According to r2SCAN, NaAlS2 in P-3m1 has an electron effective mass of 0.48 m₀.
At the SevenNet-0 (machine-learned potential) level, Ba2AuS2Br in R-3m, No. 166 shows a heat of formation of -1.7 eV per atom.
At the r2SCAN level, Ni3Sb2 in Ibam shows a longest Ni bond length in the first coordination shell of 3.191 Å.
At the PET-OMat-S (machine-learned potential) level, Rh4NiCu5 in P3m1 (-0.5% biaxial strain in the (0001) plane) shows a strain energy Es of 0.774 meV per atom and a mean in-plane normal stress in the tension-positive convention of -1.961 GPa.